compound & symmetry & case & theory & calculated band-gap energy [eV] \\
\hline
rubidium zinc iodide RbZnI3 & C2/m, monoclinic & (001)-oriented surface, d_slab = 11.7 Å & HSE06 & 4.46 \\